Simulation summary

Task: estimate the ωB97M-V//ωB97X-D3(BJ) result for the Cl⁻ + LaCl<sub>2</sub>·py channel in gas-phase DEA to the pyridine adduct LaCl<sub>3</sub>·py (py: pyridine) (remark: not checked against measurements).
Answer: thermochemical threshold energy at 0 K 1.47 eV

Q: What does PBEsol give for the band of the C-C stretch of CH bonded to two C and Ir (mixed with the scissor of CH2 bonded to two C; bend of CH bonded to two C and Ir; one mode per cell) at the reacting site after the step O-H* + Ir(MeCp)(chd) → O-Ir(chd)* + MeCpH (chd = 1,3-cyclohexadiene) on α-cristobalite SiO<sub>2</sub>(101) slab bearing 4.9 single silanols (≡Si-OH) per square nanometer of surface (1.6 nm² surface cell) (remark: not checked against measurements; the product may have lower forms)?
A: The infrared intensity (per cell, field normal to the surface) is 1.5 km/mol.

Task: estimate the DD-PBE0 on HSE06 geometries result for a Ti<sub>Zr</sub>-C<sub>O</sub> pair in monoclinic O<sub>2</sub>Zr (charge -1, spin 1/2, on the O site with 4 Zr at a mean 2.21 Å, about C1 symmetry, nucleus: O with 3 Zr at 2.12 to 2.21 Å and 1 Ti at 2.32 Å, 2.57 Å from the atom with the most spin) (remark: this charge is never the stable one).
Answer: isotropic ¹⁷O hyperfine coupling a -22.2 MHz, axial ¹⁷O hyperfine coupling b (A∥ = a + 2b) -9.63 MHz, quadrupole coupling eQVzz/h of ¹⁷O -1.27 MHz and net spin on the atom (in its Voronoi cell) 0.060 electrons

Q: What does r²SCAN on HSE06 geometries give for a Nb<sub>Hf</sub>-Ba<sub>Hf</sub> pair in monoclinic HfO<sub>2</sub> (No. 14) (charge -2, spin 1/2, about C1 symmetry, nucleus: O with 1 Hf at 1.99 Å, 1 Nb at 1.99 Å and 1 Ba at 2.55 Å, 1.99 Å from the atom with the most spin) (remark: the sign means little, as η is near 1)?
A: The quadrupole coupling eQVzz/h of ¹⁷O is -1.99 MHz.

Task: estimate the rev-vdW-DF2 result for the reaction Ni(dmap)2* → Ni(CH3N(CH3)CH2C(CH3)O)(dmap)* + H* on Ni/Si-terminated NiSi(111) precovered with 3.9 I per nm² (1.54 nm² cell, dmap: 1-dimethylamino-2-propoxide) (remark: this method missed its lab check on clean surfaces' barriers; the saddle has no imaginary mode on a rigid slab; the clean surface was searched harder than the layer).
Answer: energy of the transition state less that on the clean surface, both relative to the gas 1.19 eV

Q: What does r2SCAN give for a V<sub>Ga</sub>-Sn<sub>In</sub> pair in CuAu-I ordered In<sub>0.5</sub>Ga<sub>0.5</sub>As (No. 115) (ordered model with indium and gallium on alternate (001) planes (actual alloy mostly disordered), defect charge -2)?
A: The Bader charge of Ga (mean over 2 atoms 5.4 Å from the defect's centre) is 0.64 e and the Bader charge of In (one atom 6.1 Å from the defect's centre) is 0.68 e.

Task: estimate the HSE06 result for a Fe<sub>i</sub>-In<sub>Si</sub> pair in Si (total magnetization (μB): 4 for q = +1, 3 for q = 0) (remark: such barriers missed their lab check, and real ones can be far lower).
Answer: Marcus capture barrier (hole capture at charge 0) 0.03 eV

Q: What does LAK on r²SCAN geometries give for an O atom (bonded to 2 In and 2 Zn at 1.97 to 2.16 Å) in amorphous In-Ga-Zn oxide (In:Ga:Zn = 1:1:2) (defect-free, quenched sample 7) (remark: such values missed their lab check; a learned potential made the glass; the sign means little, as η is near 1)?
A: The quadrupole coupling C_Q of ¹⁷O is -2.74 MHz.

Task: estimate the PBEsol ΔSCF on r²SCAN+rVV10 geometries result for an O atom (in C6MoO5; bonded to C; one of 5 alike) of reacted Mo(CO)6 (split into C6MoO5 (on Al) and O (on Al)) on clean Al(111) surface (surface coverage 0.91 nm⁻²) (remark: its lab check passed, but had no case like this; other products may be lower).
Answer: core-level O 1s binding energy (from the Fermi level, calibrated to one measured line) 532.80 eV

Q: What does PBEsol give for interstitial H at the metastable form of the coincidence interface of Si-terminated NiSi2(111) with O-terminated α-quartz SiO2(0001) (Γ = 1/0.88 atoms/nm², 7:4 interface supercell, twisted by 19.1°, SiO<sub>2</sub> lattice strained 2.4% and 2.4%) (remark: the same calculation in r2SCAN missed its lab check; an idealized interface, with no sites tried inside the SiO2; the partner has distorted; the clean interface may be only metastable; may depend strongly on the coverage; the conductor would break within itself first; the fracture surfaces are metastable; the bare oxygen-rich face may have a lower form)?
A: The Rice-Wang change in the work of separation per solute atom (negative if embrittling) (solute on the NiSi2 fracture surface) is -0.38 eV.

Q: What does ωB97X-D3(BJ) give for the reactant complex of the gas-phase reaction Ru(C2H5)Cp(CO)2 + Si(OH)(OSiH3)3 → Ru(C2H5)(OH)(CO)2 + Si(OSiH3)3(cyclo[CHCHCHCHCH]) (singlet; second reactant: a molecular model of a lone silanol; surface modeled: silica)?
A: The Si-C distance (bond that the reaction forms) is 4.08 Å and the Si-C Mayer bond order (bond that the reaction forms) is 0.00.

Task: estimate the PW6B95-D3(BJ)//ωB97X-D3(BJ) result for the gas-phase oxidative addition Ir(acac)(CO)2 + HBr → IrH(acac)Br(CO)2 (acac: acetylacetonate) (remark: the same calculation in ωB97M-V missed its lab check on transition metals' reaction enthalpies; the path may end in a higher isomer of the product).
Answer: reaction enthalpy at 298 K -52.1 kJ/mol

Task: estimate the PBEsol on HSE06 geometries result for a Si dangling bond (backed by two Si and one O) with added F (charge 0; 0.2 Å into the amorphous SiO2 from the Si/SiO2 interface at the channel's lower face; nearest its centre are F at 0.8 Å, Si at 0.8 Å and O at 2.0 Å) in a stack of lanthanum-doped HfO<sub>2</sub>/SiO<sub>2</sub> on (001) silicon (remark: atoms' shifts narrowly missed their lab check; one small model of the interface).
Answer: initial-state Si 2p binding-energy shift caused by the defect (one atom 3.9 Å from the defect's centre) 0.03 eV, initial-state O 1s binding-energy shift caused by the defect (one atom 4.0 Å from the defect's centre) -0.06 eV, initial-state Si 2p binding-energy shift caused by the defect (mean over 3 atoms 4.2 Å from the defect's centre) 0.02 eV, initial-state Si 2p binding-energy shift caused by the defect (one atom 4.3 Å from the defect's centre) 0.03 eV, initial-state O 1s binding-energy shift caused by the defect (one atom 4.3 Å from the defect's centre, the lower in value of 2 sorts there) -0.04 eV and initial-state O 1s binding-energy shift caused by the defect (one atom 4.3 Å from the defect's centre, the higher in value of 2 sorts there) 0.03 eV

Q: What does DD-PBE0 on HSE06 geometries give for P on Si's site in ZrSiO4 (I41/amd) (charge -2, spin 1/2, about C1 symmetry, nucleus: P with 3 O at 1.65 to 1.83 Å and 1 Si at 2.45 Å, part of the defect and with the most spin) (remark: this charge is never the stable one)?
A: The net spin on the atom (in its Voronoi cell) is 0.495 electrons.

Q: What does DD-r²SCAN give for a V<sub>In</sub>-N<sub>O</sub> pair in bixbyite In<sub>2</sub>O<sub>3</sub> (No. 206) (6-fold O-coordinated In site, mean distance 2.19 Å, total magnetic moment 0 μB for q = +2 and 1 μB for q = +1) (remark: it has rearranged away from the named sites; one charge is never the lowest (negative U); the host also self-traps holes; such values missed their lab check)?
A: The emission width at 0 K (hole capture at charge +1) is 0.58 eV.

Q: What does RPBE give for migration of silicon in the plane of the coincidence interface between Ir(111) and the N-terminated (111) face of TiN (16:13 supercell match, relative rotation 13.9°, with the strain (0.8% and 0.8%) applied to TiN) (remark: the same calculation in r2SCAN missed its lab check; an idealized interface)?
A: The activation energy including any defect formation (along [-101]) is 1.72 eV, the activation energy including any defect formation (along [1-21]) is 1.72 eV, the activation energy in the easiest direction minus the bulk's is -1.27 eV and the activation energy in the easiest direction minus the bulk's, plus the segregation energy is -2.64 eV.

Task: estimate the r2SCAN result for a Cl<sub>C</sub>-Al<sub>Si</sub> pair in 4H-CSi (4H polytype, charge +2, on the Si site with 4 C at 1.88 to 1.89 Å and the C site with 4 Si at 1.89 Å, atom: Al with 3 C at 1.91 Å and 1 Cl at 2.38 Å, part of the defect).
Answer: Bader charge of Al (ground state) 2.31 e

Q: What does r²SCAN + T-matrix and Boltzmann transport give for Re<sub>Mg</sub> in MgO (defects of charge -1 at 1 × 10²⁰ cm⁻³, no scattering by free electrons or holes) (remark: this method missed its lab check on dopants that give free carriers)?
A: The mean phonon-defect scattering rate from the mass change alone (2 THz) is 9.9 ns⁻¹, the mean phonon-defect scattering rate from the mass change alone (3 THz) is 420 ns⁻¹, the mean phonon-defect scattering rate from the mass change alone (4 THz) is 200 ns⁻¹, the mean phonon-defect scattering rate from the mass change alone (6 THz) is 47 ns⁻¹, the mean phonon-defect scattering rate from the mass change alone (8 THz) is 27 ns⁻¹ and the mean phonon-defect scattering rate from the mass change alone (12 THz) is 22 ns⁻¹.

Task: estimate the one-shot HSE06 on r²SCAN+rVV10 orbitals and geometries result for a vacuum-separated ZrO<sub>2</sub> (001) slab containing 6 cation layers and constructed from the monoclinic structure (space group P21/c) (2×1, bare, 1 Ba for Zr and 1 O vacancy per cell (54 Å²), dopants in the cation layer just beneath the outermost one) (remark: not checked against measurements; includes a lasting rearrangement of the host).
Answer: solution energy (taking up rock-salt BaO and giving off monoclinic ZrO2) 0.533 eV per Ba

Task: estimate the r2SCAN result for diffusion of interstitial fluorine in CTa<sub>2</sub> (No. 164) (remark: not checked against measurements).
Answer: migration barrier for diffusion within the (001) plane (without zero-point energy) 1.80 eV and migration barrier for diffusion within the (001) plane (with zero-point energy) 1.77 eV

Q: What does DD-r²SCAN give for Mg on B's site in h-BN (P63/mmc) (net spin 1 μB at charge 0 and 0 μB at charge -1) (remark: it has rearranged away from the named sites; such values missed their lab check)?
A: The emission width at 0 K (electron capture at charge 0) is 0.54 eV and the emission width at 0 K (hole capture at charge -1) is 0.47 eV.

Q: What does r2SCAN give for a V<sub>N</sub>-Al<sub>Si</sub> pair in beta-N<sub>4</sub>Si<sub>3</sub> (3-fold Si-coordinated N site, mean distance 1.73 Å, total magnetic moment 0 μB for q = +2 and 1 μB for q = +1) (remark: a lower electronic state was found; one charge is never the lowest (negative U); such values missed their lab check)?
A: The relaxation energy (charge +2, from the geometry of charge +1) is 1.60 eV, the Huang Rhys factor (charge +2, from the geometry of charge +1) is 54, the effective phonon energy (charge +2, along the +2/+1 configuration coordinate) is 27 meV, the relaxation energy (charge +1, from the geometry of charge +2) is 2.19 eV, the Huang Rhys factor (charge +1, from the geometry of charge +2) is 59 and the effective phonon energy (charge +1, along the +2/+1 configuration coordinate) is 34 meV.

Q: What does rev-vdW-DF2 give for a ZrS<sub>2</sub> monolayer on a polar single-layer CuInP<sub>2</sub>Se<sub>6</sub> substrate (√3×√3/1×1 supercell, twist angle 30°, polar layer strained to match, its polarization pointing toward ZrS<sub>2</sub>, which is on its Cu side) (remark: not checked against measurements; rough, as the gap is nearly or fully closed)?
A: The electrostatic potential step (vacuum above minus below) is 0.121 V.

Q: What does HSE06 on r²SCAN geometries give for an O atom (bonded to 2 In and 2 Zn; 2.85 Å from the defect) at an O vacancy holding two H (charge +2; as one H on metal and a hydroxyl; the missing O was bonded to 2 In and 2 Zn; nearest metals In at 1.9 Å, Zn at 2.1 Å, Zn at 2.2 Å, In at 2.6 Å and Zn at 3.7 Å) in amorphous indium gallium zinc oxide with an atomic ratio of In:Ga:Zn = 5:1:3 (remark: such values missed their lab check; a learned potential made the glass)?
A: The quadrupole coupling C_Q of ¹⁷O is 4.20 MHz.

Q: What does ωB97M-V/C-PCM//B3LYP-D4 give for the aqueous cleavage of the Si-O bond of SiF3-OSiH3 (a cluster model of SiO2) by NH2OH (by its O) (3 further explicit waters, etchant at 1 mol/L, associative path) (remark: this method missed its lab check; the change with temperature is unreliable)?
A: The log10 of the Eyring rate per bond in s⁻¹ (80 °C, 1 mol/L of etchant) is 5.8.

Q: What does r2SCAN give for a Ga atom (bonded to 5 O; 3.34 Å from the defect) at two interstitial H from a split H2 (charge 0; as one H on metal and a hydroxyl; the metals nearest to either H are Zn at 1.7 Å, Zn at 1.7 Å, Zn at 2.3 Å, Ga at 2.4 Å and Ga at 2.6 Å) in reduced-density amorphous InGaZnO<sub>4</sub> (ρ = 5.53 g cm⁻³) (remark: such values missed their lab check; a learned potential made the glass)?
A: The quadrupole coupling C_Q of ⁷¹Ga is 17.9 MHz and the field-gradient asymmetry η is 0.71.

Task: estimate the rev-vdW-DF2 result for the (CH<sub>3</sub>)<sub>3</sub>CNH<sub>2</sub> adsorbate on the Rh(111) slab with a pre-existing adlayer of 1.9 Cp rings/nm² (supercell area of 1.57 nm²).
Answer: net Bader charge on the adsorbate 0.13 e, work function change on adsorption -0.44 eV and highest harmonic wavenumber of the adsorbate 3324 cm-1

Q: What does BEEF-vdW on rev-vdW-DF2 geometries give for an ordered monolayer of the phosphonic acid C11H26NO3P (R-PO(OH)2 → RPO3H* + ½ H2, R = 11-aminoundecyl) on bare Cu(100) (4.51 molecules per nm², 2 per cell) (remark: not checked against measurements)?
A: The reaction energy per molecule (from the uncoated surface and the gas, negative if favourable) is -2.01 eV and the work function of the uncoated surface is 4.73 eV.

Q: What does ωB97X-D3(BJ) give for an intermediate of the gas-phase reaction MoO2Br2 + Si(OH)3(Si(OH)3) → MoO2(Si(OH)3)Br + SiBr(OH)3 (singlet, whose only reacting bonds are the old Si-Si and the new Si-Br, off the path; second reactant: a molecular model of an oxygen vacancy, which is an Si-Si bond; surface modeled: silica)?
A: The Si-Br distance (bond that the reaction forms) is 2.40 Å and the Si-Br Mayer bond order (bond that the reaction forms) is 0.83.

Q: What does r²SCAN+rVV10 with PBEsol's Born charges and ε∞ give for perovskite CaTiO<sub>3</sub>:La,Na (1 La_Ca + 1 Na_Ca per 8 f.u.) (most stable configuration found, fully relaxed, Pm symmetry, pseudocubic a ≤ b ≤ c, clamped single-domain values at 0 K) (remark: this method missed its lab check; the perovskite cell's tilts and polarity may come from its cation order; the cell is polar, so this may be a frozen ferroelectric's response; its force constants are noisier than usual; r2SCAN+rVV10 overestimates undoped CaTiO3's permittivity)?
A: The mean static permittivity is 182, the static permittivity along a is 296, the static permittivity along b is 157 and the static permittivity along c is 91.0.

Q: What does HSE06 give for O-deficient site (V_O) with 2 F added, close to the a-La<sub>2</sub>O<sub>3</sub>/a-SiO<sub>2</sub> interface (within non-crystalline La<sub>2</sub>O<sub>3</sub>, 0.5 Å from interface no. 1) (remark: one site in one model)?
A: The net spin moment (charge state 0) is 0.00 μB.

Task: estimate the HSE06 result for ScPtGa (Pnma) (remark: not checked against measurements).
Answer: ballistic conductance per area (across the (111) plane) 0.561 ×10¹⁵ S/m² and ballistic conductance per area (mean over all planes) 0.539 ×10¹⁵ S/m²